According to r2SCAN meta-GGA, Sr2RuPtIn4 in Amm2 has a bare plasma frequency ω_pl of 3.85 eV, a square root of the mean-square Fermi velocity of 5.03 ×10⁵ m/s, an interconnect figure of merit ρλ of 17.7 ×10⁻¹⁶ Ω m², a ħω_p,min of 2.67 eV, a maximum Drude plasma frequency of 4.65 eV and a best-axis ρλ of 12.1 ×10⁻¹⁶ Ω m². According to r2SCAN meta-GGA, ZnMg16Sr2 in R3m has a bare plasma frequency ω_pl of 3.75 eV, a square root of the mean-square Fermi velocity of 5.36 ×10⁵ m/s, an interconnect figure of merit ρλ of 19.9 ×10⁻¹⁶ Ω m², a ħω_p,min of 3.58 eV, a maximum Drude plasma frequency of 4.08 eV and a best-axis ρλ of 17.0 ×10⁻¹⁶ Ω m². According to r2SCAN meta-GGA, AgCu3Sc4 in Pmmm has a bare plasma frequency ω_pl of 5.12 eV, a square root of the mean-square Fermi velocity of 5.23 ×10⁵ m/s, an interconnect figure of merit ρλ of 10.3 ×10⁻¹⁶ Ω m², a ħω_p,min of 5.00 eV, a maximum Drude plasma frequency of 5.26 eV and a best-axis ρλ of 9.43 ×10⁻¹⁶ Ω m². At the r2SCAN meta-GGA level, ZnNi2La3 in P21/c shows a bare plasma frequency ω_pl of 1.89 eV, a square root of the mean-square Fermi velocity of 2.08 ×10⁵ m/s, an interconnect figure of merit ρλ of 30.5 ×10⁻¹⁶ Ω m², a ħω_p,min of 1.73 eV, a maximum Drude plasma frequency of 2.04 eV and a best-axis ρλ of 26.6 ×10⁻¹⁶ Ω m². At the r2SCAN meta-GGA level, PdZnAl3 in Cmce shows a bare plasma frequency ω_pl of 5.29 eV, a square root of the mean-square Fermi velocity of 7.96 ×10⁵ m/s, an interconnect figure of merit ρλ of 15.1 ×10⁻¹⁶ Ω m², a ħω_p,min of 4.56 eV, a maximum Drude plasma frequency of 6.37 eV and a best-axis ρλ of 11.1 ×10⁻¹⁶ Ω m². At the r2SCAN meta-GGA level, AlFe3Ti2 in P4/mmm shows a bare plasma frequency ω_pl of 3.94 eV, a square root of the mean-square Fermi velocity of 3.10 ×10⁵ m/s, an interconnect figure of merit ρλ of 11.5 ×10⁻¹⁶ Ω m², a ħω_p,min of 3.53 eV, a maximum Drude plasma frequency of 4.13 eV and a best-axis ρλ of 11.0 ×10⁻¹⁶ Ω m². At the r2SCAN meta-GGA level, AuAg6Pt2 in C2/m shows a bare plasma frequency ω_pl of 6.06 eV, a square root of the mean-square Fermi velocity of 9.25 ×10⁵ m/s, an interconnect figure of merit ρλ of 13.3 ×10⁻¹⁶ Ω m², a ħω_p,min of 5.65 eV, a maximum Drude plasma frequency of 6.31 eV and a best-axis ρλ of 12.3 ×10⁻¹⁶ Ω m². At the r2SCAN meta-GGA level, Zr6CuAg in I4/mmm shows a bare plasma frequency ω_pl of 3.20 eV, a square root of the mean-square Fermi velocity of 3.75 ×10⁵ m/s, an interconnect figure of merit ρλ of 20.0 ×10⁻¹⁶ Ω m², a ħω_p,min of 2.71 eV, a maximum Drude plasma frequency of 3.42 eV and a best-axis ρλ of 17.1 ×10⁻¹⁶ Ω m². At the r2SCAN meta-GGA level, La2Ni9Zn in Cmmm shows a bare plasma frequency ω_pl of 3.29 eV, a square root of the mean-square Fermi velocity of 2.89 ×10⁵ m/s, an interconnect figure of merit ρλ of 14.8 ×10⁻¹⁶ Ω m², a ħω_p,min of 3.23 eV, a maximum Drude plasma frequency of 3.35 eV and a best-axis ρλ of 14.2 ×10⁻¹⁶ Ω m². At the r2SCAN meta-GGA level, VTa2Si6 in C222 shows a bare plasma frequency ω_pl of 3.25 eV, a square root of the mean-square Fermi velocity of 3.83 ×10⁵ m/s, an interconnect figure of merit ρλ of 19.8 ×10⁻¹⁶ Ω m², a ħω_p,min of 2.91 eV, a maximum Drude plasma frequency of 3.83 eV and a best-axis ρλ of 19.4 ×10⁻¹⁶ Ω m². At the r2SCAN meta-GGA level, NiU6 in I4/mcm shows a bare plasma frequency ω_pl of 2.47 eV, a square root of the mean-square Fermi velocity of 1.60 ×10⁵ m/s, an interconnect figure of merit ρλ of 14.8 ×10⁻¹⁶ Ω m², a ħω_p,min of 2.06 eV, a maximum Drude plasma frequency of 3.13 eV and a best-axis ρλ of 10.4 ×10⁻¹⁶ Ω m². At the r2SCAN meta-GGA level, Ga8InZn6 in R-3 shows a bare plasma frequency ω_pl of 6.59 eV, a square root of the mean-square Fermi velocity of 9.81 ×10⁵ m/s, an interconnect figure of merit ρλ of 11.9 ×10⁻¹⁶ Ω m², a ħω_p,min of 5.20 eV, a maximum Drude plasma frequency of 7.19 eV and a best-axis ρλ of 10.3 ×10⁻¹⁶ Ω m². According to r2SCAN+rVV10, SnAu3Ba2Sb4 in P-4m2 has a bare plasma frequency ω_pl of 4.21 eV, a square root of the mean-square Fermi velocity of 8.15 ×10⁵ m/s, an interconnect figure of merit ρλ of 25.7 ×10⁻¹⁶ Ω m², a ħω_p,min of 1.08 eV, a maximum Drude plasma frequency of 5.10 eV and a best-axis ρλ of 18.0 ×10⁻¹⁶ Ω m². At the r2SCAN meta-GGA level, EuGe in Cmcm shows a bare plasma frequency ω_pl of 2.44 eV, a square root of the mean-square Fermi velocity of 2.91 ×10⁵ m/s, an interconnect figure of merit ρλ of 27.4 ×10⁻¹⁶ Ω m², a ħω_p,min of 1.80 eV, a maximum Drude plasma frequency of 2.94 eV and a best-axis ρλ of 18.8 ×10⁻¹⁶ Ω m². At the r2SCAN meta-GGA level, ordered W5Ge0.5Si2.5 in I422 shows a bare plasma frequency ω_pl of 3.43 eV, a square root of the mean-square Fermi velocity of 3.79 ×10⁵ m/s, an interconnect figure of merit ρλ of 16.9 ×10⁻¹⁶ Ω m², a ħω_p,min of 3.29 eV, a maximum Drude plasma frequency of 3.50 eV and a best-axis ρλ of 16.3 ×10⁻¹⁶ Ω m². At the r2SCAN meta-GGA level, AlRh2Ti6 in C2/m shows a bare plasma frequency ω_pl of 3.19 eV, a square root of the mean-square Fermi velocity of 2.53 ×10⁵ m/s, an interconnect figure of merit ρλ of 13.1 ×10⁻¹⁶ Ω m², a ħω_p,min of 2.35 eV, a maximum Drude plasma frequency of 4.12 eV and a best-axis ρλ of 7.93 ×10⁻¹⁶ Ω m². According to r2SCAN meta-GGA, AlPd6Ba2As in R-3m has a bare plasma frequency ω_pl of 0.66 eV, a square root of the mean-square Fermi velocity of 2.04 ×10⁵ m/s, an interconnect figure of merit ρλ of 299 ×10⁻¹⁶ Ω m², a ħω_p,min of 0.48 eV, a maximum Drude plasma frequency of 0.74 eV and a best-axis ρλ of 249 ×10⁻¹⁶ Ω m². According to r2SCAN meta-GGA, LaPdPtAl in P-6m2 has a bare plasma frequency ω_pl of 4.42 eV, a square root of the mean-square Fermi velocity of 5.64 ×10⁵ m/s, an interconnect figure of merit ρλ of 15.5 ×10⁻¹⁶ Ω m², a ħω_p,min of 3.63 eV, a maximum Drude plasma frequency of 4.76 eV and a best-axis ρλ of 13.7 ×10⁻¹⁶ Ω m². According to r2SCAN meta-GGA, LaCu7Zn5 in Imm2 has a bare plasma frequency ω_pl of 4.85 eV, a square root of the mean-square Fermi velocity of 6.14 ×10⁵ m/s, an interconnect figure of merit ρλ of 14.0 ×10⁻¹⁶ Ω m², a ħω_p,min of 4.52 eV, a maximum Drude plasma frequency of 5.06 eV and a best-axis ρλ of 13.0 ×10⁻¹⁶ Ω m². At the r2SCAN+rVV10 level, BiAgYb in P63mc shows a bare plasma frequency ω_pl of 1.62 eV, a square root of the mean-square Fermi velocity of 3.91 ×10⁵ m/s, an interconnect figure of merit ρλ of 77.1 ×10⁻¹⁶ Ω m², a ħω_p,min of 1.17 eV, a maximum Drude plasma frequency of 1.80 eV and a best-axis ρλ of 65.5 ×10⁻¹⁶ Ω m². According to r2SCAN+rVV10, GeNb2Se6 in C2/m has a bare plasma frequency ω_pl of 2.99 eV, a square root of the mean-square Fermi velocity of 4.66 ×10⁵ m/s, an interconnect figure of merit ρλ of 28.6 ×10⁻¹⁶ Ω m², a ħω_p,min of 0.63 eV, a maximum Drude plasma frequency of 4.29 eV and a best-axis ρλ of 15.7 ×10⁻¹⁶ Ω m². At the r2SCAN meta-GGA level, Y8Ru in P-62m shows a bare plasma frequency ω_pl of 1.38 eV, a square root of the mean-square Fermi velocity of 1.62 ×10⁵ m/s, an interconnect figure of merit ρλ of 44.6 ×10⁻¹⁶ Ω m², a ħω_p,min of 1.00 eV, a maximum Drude plasma frequency of 1.93 eV and a best-axis ρλ of 23.6 ×10⁻¹⁶ Ω m². According to r2SCAN meta-GGA, Ga2CoSc2 in C2/m has a bare plasma frequency ω_pl of 2.31 eV, a square root of the mean-square Fermi velocity of 2.66 ×10⁵ m/s, an interconnect figure of merit ρλ of 27.4 ×10⁻¹⁶ Ω m², a ħω_p,min of 1.36 eV, a maximum Drude plasma frequency of 3.31 eV and a best-axis ρλ of 14.6 ×10⁻¹⁶ Ω m². At the r2SCAN meta-GGA level, CuRh3B2 in C2/m shows a bare plasma frequency ω_pl of 4.40 eV, a square root of the mean-square Fermi velocity of 4.29 ×10⁵ m/s, an interconnect figure of merit ρλ of 11.5 ×10⁻¹⁶ Ω m², a ħω_p,min of 3.06 eV, a maximum Drude plasma frequency of 5.70 eV and a best-axis ρλ of 6.69 ×10⁻¹⁶ Ω m². At the r2SCAN meta-GGA level, TiTa2Nb in F-43m shows a bare plasma frequency ω_pl of 7.04 eV, a square root of the mean-square Fermi velocity of 4.89 ×10⁵ m/s, an interconnect figure of merit ρλ of 5.17 ×10⁻¹⁶ Ω m² and a spin polarization of the current of 17 %. According to r2SCAN+U, TcNiO2 in C2/m has a bare plasma frequency ω_pl of 2.75 eV, a square root of the mean-square Fermi velocity of 3.97 ×10⁵ m/s, an interconnect figure of merit ρλ of 27.9 ×10⁻¹⁶ Ω m², a ħω_p,min of 0.70 eV, a maximum Drude plasma frequency of 3.58 eV and a best-axis ρλ of 18.0 ×10⁻¹⁶ Ω m². At the r2SCAN meta-GGA level, Co4YBaP4 in P4/mmm shows a bare plasma frequency ω_pl of 3.70 eV, a square root of the mean-square Fermi velocity of 4.27 ×10⁵ m/s, an interconnect figure of merit ρλ of 16.6 ×10⁻¹⁶ Ω m², a ħω_p,min of 2.12 eV, a maximum Drude plasma frequency of 4.27 eV and a best-axis ρλ of 12.8 ×10⁻¹⁶ Ω m². At the r2SCAN meta-GGA level, ZnIrNiCa2 in Imm2 shows a bare plasma frequency ω_pl of 3.91 eV, a square root of the mean-square Fermi velocity of 5.51 ×10⁵ m/s, an interconnect figure of merit ρλ of 18.8 ×10⁻¹⁶ Ω m², a ħω_p,min of 3.20 eV, a maximum Drude plasma frequency of 4.43 eV and a best-axis ρλ of 15.9 ×10⁻¹⁶ Ω m². According to r2SCAN meta-GGA, Co2RuGa3 in P4/mmm has a bare plasma frequency ω_pl of 3.84 eV, a square root of the mean-square Fermi velocity of 4.87 ×10⁵ m/s, an interconnect figure of merit ρλ of 17.4 ×10⁻¹⁶ Ω m², a ħω_p,min of 3.55 eV, a maximum Drude plasma frequency of 3.98 eV and a best-axis ρλ of 16.0 ×10⁻¹⁶ Ω m². According to r2SCAN meta-GGA, Ga4MgLa5 in P4/mmm has a bare plasma frequency ω_pl of 2.70 eV, a square root of the mean-square Fermi velocity of 3.35 ×10⁵ m/s, an interconnect figure of merit ρλ of 27.9 ×10⁻¹⁶ Ω m², a ħω_p,min of 2.14 eV, a maximum Drude plasma frequency of 2.93 eV and a best-axis ρλ of 25.2 ×10⁻¹⁶ Ω m². According to r2SCAN+rVV10, GeTeSe in P21/m has a bare plasma frequency ω_pl of 0.50 eV, a square root of the mean-square Fermi velocity of 3.33 ×10⁵ m/s, an interconnect figure of merit ρλ of 746 ×10⁻¹⁶ Ω m², a ħω_p,min of 0.21 eV, a maximum Drude plasma frequency of 0.70 eV and a best-axis ρλ of 410 ×10⁻¹⁶ Ω m². According to r2SCAN+rVV10, AuPtBa4 in C2/c has a bare plasma frequency ω_pl of 2.30 eV, a square root of the mean-square Fermi velocity of 3.62 ×10⁵ m/s, an interconnect figure of merit ρλ of 35.4 ×10⁻¹⁶ Ω m², a ħω_p,min of 2.12 eV, a maximum Drude plasma frequency of 2.44 eV and a best-axis ρλ of 31.3 ×10⁻¹⁶ Ω m².